Crystal, Symmetry, Case, Functional, Remark, Result
"SiH3SiH2* → SiH3* + SiH2* on Si/Mo3Si(110) (Si-terminated substrate, 14.8 added Si/nm²)", -, surface cell area 1.35 nm², harmonic transition-state theory on r2SCAN+rVV10//rev-vdW-DF2, the same calculation in rev-vdW-DF2 missed its lab check on clean surfaces' barriers; the surface itself rearranges; an adsorbed state may be short-lived; the layer has a lower arrangement that the search missed, "log10 of the site-normalized backward rate constant in s⁻¹ at unit coverages, 300 °C 0.4"
the aqueous cleavage of the Ga-N bond of Ga(NH2)2(NH3)-NHGa(NH2)2(NH3) (a cluster model of GaN) by HF, -, "3 further explicit waters, etchant at 1 mol/L, a path on which the metal first binds the new group", ωB97M-V/SMD//B3LYP-D4, "this method missed its lab check; the change with temperature is unreliable; the metal has fewer neighbors than in many solids, so may react far more easily than its film; the metal may hold too few waters; ωB97M-V's barriers on metals are below measured ones; forms with a further bridge, which can be much lower, were left out", Gibbs energy of activation at 80 °C taken as the largest increase from the reactants or any preceding minimum 58.4 kJ/mol; log10(k_Eyring/s⁻¹) per bond at 80 °C with 1 mol/L etchant 4.2
intact Si-O bond near the Si4O5N2/Si interface on the (001) face, -, "1.4 Å into the amorphous Si4O5N2 from interface 1, total charge 0, reaction: among the atoms of Si-O + H2O, a step that breaks O-H and forms Si-O and O-H", r2SCAN+rVV10, one path at one site in one model; not checked against measurements, EFS − EIS 0.90 eV
the gas-phase ion-pair formation e⁻ + BCl2(dmae) → BCl2⁻ + dmae⁺ (rearranged) + e⁻, -, dmae: 2-dimethylaminoethoxo, CCSD(T)//ωB97X-D3(BJ), not checked against measurements, "Eth (thermochemical, 0 K) 9.68 eV"
β-Ga2O3, -, "bromine incorporated on the oxygen sublattice (Br_O), 3-fold Ga-coordinated O site, mean distance 1.91 Å, total magnetic moment 0 μB for q = +3 and 1 μB for q = +2", DD-r2SCAN, one charge is never the lowest (negative U); one vibration describes it poorly; such values missed their lab check, effective harmonic phonon energy of the q = +3 potential energy curve in the +3/+2 configuration coordinate diagram 46 meV; Huang–Rhys factor S for relaxation in charge state +2 from the geometry of charge state +3 120; effective harmonic phonon energy of the q = +2 potential energy curve in the +3/+2 configuration coordinate diagram 23 meV; emission FWHM at 0 K for electron capture in charge state +3 0.72 eV
amorphous oxide with a metal composition of In:Ga:Zn = 1:2:1, -, "In atom (neighbours O at 2.12, 2.12, 2.15 and 2.23 Å; H at 2.29 Å; nearest metal Ga at 3.10 Å; 2.07 Å from the defect) with the most spin in its sphere at an O vacancy holding one H (charge 0; as H on metal; the missing O was bonded to 2 In and 1 Ga; nearest metals Ga at 2.0 Å, In at 2.1 Å, In at 2.2 Å, In at 3.2 Å and Zn at 3.3 Å)", HSE06 on r2SCAN geometries, a learned potential made the glass; it may ionize in a larger cell; this form is never the stable one in HSE06, s-like net spin within the atom's PAW radius 0.138 electrons; atomic p spin population (PAW sphere) 0.054 electrons; local d spin magnetization in the PAW sphere 0.004 electrons
interstitial H near the β-Ga2O3(-201)/a-SiO2 interface, -, "1.6 Å into the amorphous SiO2 from interface 2, bonded to 1 O at charge +1, bonded to 1 Ga at charge -1, Fermi level at the VBM of β-Ga2O3, against H2 molecules", HSE, one site in one model; not checked against measurements, "formation energy, charge state -1 4.03 eV"
ferroelectric Pca2_1 Hf0.5Zr0.5O2(001) film sandwiched between O-terminated IrO2(100) electrodes under short-circuit conditions, -, "8 cation planes thick, ordered alloy, rutile IrO2 strained to fit the film, abrupt single-domain model, polarization counted from cubic fluorite, with 1 O removed for each outermost cation at its top interface, polarized toward the top interface", r2SCAN+rVV10, not checked against measurements; some inner layers became tetragonal or distorted; an electrode reconstructed, electric field in the film perpendicular to the interfaces (positive in the polarisation direction) -11.0 MV/cm
O vacancy with added F near the interface of amorphous Al2O3 on β-Ga2O3(-201), -, "z = 1.4 Å into amorphous Al2O3, with z = 0 at interface 1", HISS, one site in one model; not checked against measurements, "E_bind of F (isolated-atom reference, positive = stable against loss of the atom), same charge +1 with and without the atom 7.69 eV; binding energy (positive if bound) relative to a free F atom (Fermi level at the CBM of β-Ga2O3) 6.68 eV"
Cu(hfac)(cod) adsorbed on Al-terminated θ-CuAl2(001) precovered with 13.7 H per nm², -, "1.83 nm² cell, cod: 1,5-cyclooctadiene, hfac: hexafluoroacetylacetonate", rev-vdW-DF2, "this method missed its lab check on clean surfaces; the surface itself rearranges; the layer rearranges into a higher form than its reference, and a lower one may exist; an adsorbed state may be short-lived; it may split as it lands; may include a further rebuilding of the surface", adsorption energy (negative values indicate binding) -3.09 eV
"SiO2(101) (α-cristobalite, 4.9 single silanols/nm²)", -, "band of the torsion of OH bonded to Si (one mode per cell) at the reacting site after the step O-H* + Hf(OiPr)4 → O-Hf(OiPr)3* + iPrOH, cell area 1.6 nm²", r2SCAN+rVV10, such values missed their lab check in r2SCAN+rVV10; the product may have lower forms, wave number (harmonic) 810 cm-1; vibrational wavenumber in the harmonic approximation with hydrogen exchanged for deuterium 590 cm-1
"substitutional germanium (Ge_In) near the interface in an amorphous HfO2-on-In3GaZn2O8 stack, both layers amorphous", -, "d = 0.7 Å from interface 2 into a-In3GaZn2O8, local coordination 6 × O", HSE, one site in one model; shallow levels aren't counted, stable charge state q for any EF in the a-In3GaZn2O8 gap 1 e
Cu(iPr-amd) adsorbed on Al/Cu-terminated η2-CuAl(001) (axes b < c < a), -, "iPr-amd: N,N'-diisopropylacetamidinate", rev-vdW-DF2, this method missed its lab check, "adsorption energy (negative values indicate binding) -4.29 eV; energy of formation from Cu(s), CH4(g), NH3(g) and H2(g) 5.29 eV"
HfSiO4, No. 141, "complex of aluminum incorporated on the silicon sublattice and phosphorus incorporated on the silicon sublattice (Al_Si–P_Si), charge +1, spin 1/2, about Cs symmetry, nucleus: O with 1 Si at 1.63 Å and 2 Hf at 2.11 to 2.31 Å, 2.77 Å from the atom with the most spin, mean of 2 alike", PBEsol on HSE06 geometries, -, ¹⁷O isotropic hyperfine coupling constant -2.77 MHz; uniaxial hyperfine constant b of the oxygen-17 nucleus (A∥ = a + 2b) -7.07 MHz; e²qQ/h for ¹⁷O 2.34 MHz; spin-up minus spin-down electron count in the atom's Voronoi cell 0.044 electrons
c-BN, -, "hydrogen in an interstitial position (H_i), N↑ − N↓ equivalent to 1 μB at q = 0 and 0 μB at q = -1, higher-lying local minimum at q = -1", HSE, -, acceptor ionization energy (0/-) 5.21 eV; charge-state transition level (0/-) under the CBM 0.58 eV
interstitial H in amorphous In-Si oxide (In:Si = 14:1), -, "charge -1, with H bonded to In at 1.87 Å, In at 2.08 Å, In at 2.43 Å, and 2.30 Å from the nearest O", r²SCAN, a learned potential made the glass; this method's wavenumbers just missed their lab check, harmonic ν_max of H 1479 cm-1; Bader charge of H -0.48 e
pristine monoclinic ZrO2(-111), -, "C atom (bonded to 2 H, C and Al; C-C 1.54 Å, C-Al 2.00 Å) of intact adsorbed AlEt3, areal coverage of 0.75 per square nanometer", PBEsol ΔSCF on r2SCAN+rVV10 geometries, not checked against measurements, "carbon 1s core-electron binding energy shift (ΔCEBE) from C bonded to 2 H, C and Al in an isolated Al(C₂H₅)₃ molecule -0.95 eV"
O3≡Si• dangling bond near the SiO2/Si(001) interface, -, "3.1 Å into the amorphous SiO2 from interface 1, total charge 0, reaction: Si-Cl + H2O → Si-OH + HCl", HSE, one path at one site in one model; the products have a lower arrangement; not checked against measurements, EFS relative to isolated neutral passivated site + H2O(g) -0.11 eV
bare (110) surface of NiAl, -, "ordered monolayer of the phosphonic acid C4H11O3P (R-PO(OH)2 → RPO3* + H2, R = butyl), 2-molecule cell, 3.46 molecules/nm²", BEEF-vdW on rev-vdW-DF2 geometries, not checked against measurements, bare-surface work function Φ0 4.91 eV
Ti at an Ta site in a-Ni50Ta50, -, averaged over sites, r²SCAN, not checked against measurements; a learned potential made the glass; only 2 sites gave a value; sites were chosen for an easy hop of the host's atom, impurity–vacancy binding energy with a neighboring V_Ta (positive values mean attraction) 0.09 eV; Em into a neighbouring V_Ta 0.13 eV
extra H atom at an interstitial site near the amorphous La2O3/amorphous SiO2 interface, -, "3.5 Å inside a-SiO2 from interface 2, coordinated by 1 O (q = +1) or 1 Si (q = -1)", HSE, one site in one model; includes a wider rearrangement of the stack; its depth differs with its charge; this method missed its lab check; includes rebonding, ΔQ between the relaxed geometries of charge states +1 and -1 24.6 amu^½ Å
"BCl3 adsorbed on AlN(0001), with three F for every four top Al atoms", -, "coverage 1.00 per nm², intact", r2SCAN+rVV10, the slab has an unscreened polarization field; a bond of the surface opens, closest bonding distance of adsorbate Cl to surface Al 2.30 angstrom; closest bonding distance of adsorbate B to surface F 1.46 angstrom; largest-magnitude change in B-Cl bond length on adsorption (signed) 0.197 angstrom
gaseous CrCpF, -, name: (cyclopentadienyl)fluorochromium, binary-encounter-Bethe (BEB) theory on Hartree-Fock orbitals with an ωB97M-V threshold, not checked against measurements, total electron impact ionisation cross-section at 50 eV 13.0 Å²; total electron impact ionisation cross-section at 70 eV 14.1 Å²; total electron impact ionisation cross-section at 100 eV 14.2 Å²; total electron impact ionisation cross-section at 200 eV 11.8 Å²; total electron impact ionisation cross-section at 500 eV 7.27 Å²; total electron impact ionisation cross-section at 1000 eV 4.51 Å²
adsorbed CH3C(CH2)(CH3)N on Mo(110) with preadsorbed B at 23.2 atoms/nm², -, surface cell area 1.12 nm², rev-vdW-DF2, -, q_ads (Bader) -1.88 e; change in work function due to adsorption -0.90 eV; upper end of the adsorbate's harmonic vibrational spectrum 3044 cm-1